DFT results

Calculations on SrSb₃ [Pm-3m] (wavelength: 532, thickness: 10) with PBEsol yield a lowest plasma energy ħω_p over all polarisations of 7.07 eV, a reflectance R at λ = 532 nm of 77 %, a plasmonic quality factor −ε_1/ε_2 at 532 nm of 1.44, a lightness L* of 91, an a* of 1 and a CIELAB b* of 5.

Calculations on Y₃H₄Cl₂ [P-3m1] (wavelength: 633, thickness: 10) with PBE yield a lowest plasma energy ħω_p over all polarisations of 0.13 eV, a reflectance R at λ = 633 nm of 39 %, a plasmonic quality factor −ε_1/ε_2 at 633 nm of 0.06, a lightness L* of 64, an a* of 4 and a CIELAB b* of 5.

With r2SCAN+rVV10, we obtain for BiNbSe₂ [P-6m2] a lowest plasma energy ħω_p over all polarisations of 3.11 eV, a planar-surface α_s of 44 %, a plasmonic quality factor −ε_1/ε_2 at 633 nm of 0.00 and a reflectance R at λ = 633 nm of 38 %.

With PBEsol, we obtain for CaNi₂Si₂ [I4/mmm] (wavelength: 633, thickness: 10) a lowest plasma energy ħω_p over all polarisations of 5.41 eV, a plasma frequency anisotropy ω_p,mid/ω_p,max along the principal axes of 1, a reflectance R at λ = 633 nm of 51 %, a plasmonic quality factor −ε_1/ε_2 at 633 nm of 0.28, a lightness L* of 73 and an a* of 3.

With r²SCAN, we obtain for Sr₂Bi₂IBr [P4mm] a lowest plasma energy ħω_p over all polarisations of 0.37 eV, a planar-surface α_s of 40 %, a plasmonic quality factor −ε_1/ε_2 at 633 nm of 0.87, a reflectance R at λ = 633 nm of 68 % and a visible light transmission (VLT) at 10 nm film thickness of 84 %.

Calculations on BaMgZnSn₂ [P4/nmm] (wavelength: 633, thickness: 10) with r2SCAN+rVV10 yield a lowest plasma energy ħω_p over all polarisations of 1.10 eV, a plasma frequency anisotropy ω_p,mid/ω_p,max along the principal axes of 1, a reflectance R at λ = 633 nm of 45 %, a plasmonic quality factor −ε_1/ε_2 at 633 nm of 0.00, a lightness L* of 76 and an a* of -3.

Calculations on In₄Ga₃Se₃ [P-3] (wavelength: 633, thickness: 10) with r2SCAN+rVV10 yield a lowest plasma energy ħω_p over all polarisations of 0.70 eV, a plasma frequency anisotropy ω_p,mid/ω_p,max along the principal axes of 1, a reflectance R at λ = 633 nm of 72 %, a plasmonic quality factor −ε_1/ε_2 at 633 nm of 0.54, a lightness L* of 87 and an a* of -6.

Calculations on SrZnBi₂ [I4/mmm] (wavelength: 677, thickness: 10) with r²SCAN yield a lowest plasma energy ħω_p over all polarisations of 0.63 eV, a plasma frequency anisotropy ω_p,mid/ω_p,max along the principal axes of 1, a reflectance R at λ = 677 nm of 33 %, a plasmonic quality factor −ε_1/ε_2 at 677 nm of 0.00, a lightness L* of 72 and an a* of -5.

Calculations on Na₂MgHgP [P4/nmm] with r2SCAN+rVV10 yield a lowest plasma energy ħω_p over all polarisations of 0.68 eV, a planar-surface α_s of 54 %, a plasmonic quality factor −ε_1/ε_2 at 633 nm of 0.00 and a reflectance R at λ = 633 nm of 30 %.

With PBEsol, we obtain for Ta2CrB6 [P6/mmm] (wavelength: 633, thickness: 10) a lowest plasma energy ħω_p over all polarisations of 5.46 eV, a plasma frequency anisotropy ω_p,mid/ω_p,max along the principal axes of 0.85, a reflectance R at λ = 633 nm of 63 %, a plasmonic quality factor −ε_1/ε_2 at 633 nm of 0.41, a lightness L* of 80 and an a* of 3.

With r2SCAN+rVV10, we obtain for TaO2 [I41/amd] a lowest plasma energy ħω_p over all polarisations of 2.29 eV, a planar-surface α_s of 35 %, a plasmonic quality factor −ε_1/ε_2 at 633 nm of 0.00, a reflectance R at λ = 633 nm of 69 %, a visible light transmission (VLT) at 10 nm film thickness of 73 % and a reflectance difference between polarizations at 633 nm of 55 points.

With PBEsol, we obtain for Y₆Cu₅Si₇ [P-62m] (wavelength: 633, thickness: 10) a lowest plasma energy ħω_p over all polarisations of 1.88 eV, a plasma frequency anisotropy ω_p,mid/ω_p,max along the principal axes of 1, a reflectance R at λ = 633 nm of 41 %, a plasmonic quality factor −ε_1/ε_2 at 633 nm of 0.00, a lightness L* of 70 and an a* of -1.